Computed values

With GGA-PBE, we obtain for SnGe2Se2Te (space group #156) a lattice constant a of 4.147 Å, a lattice constant c of 10.71 Å, a density of 5.722 g/cm³, a mean distance to the nearest neighbour of 2.802 Å and a shortest distance between two atoms of 2.721 Å.